Calculated properties

With PBEsol ΔSCF on r2SCAN+rVV10 geometries, we obtain for a Cl atom (bonded to V; one of 3 alike) of gaseous trichlorooxovanadium (VOCl3) (isolated molecule) (remark: its lab check passed, but lacked some of these elements) a Cl 2p3/2 BE (vs. E_vac, one-point calibration to experiment) of 206.24 eV and an EB(Cl 2p3/2) − EB(Cl 2p3/2, Cl bonded to H in HCl gas) of -1.15 eV.